Simulation summary

Within r2SCAN+rVV10 with dielectric-dependent hybrid r2SCAN band edges, the cubic InP (110)/zinc-blende BeTe (110) heterojunction (remark: this method missed its lab check) is found to have a conduction offset (film less substrate) of -1.23 eV.